First-principles data

Formula  Case  Functional  Largest Cl-Ti-N angle [degrees]
gaseous TiCl4(NH3)  name: amminetetrachlorotitanium  ωB97X-D3(BJ)  180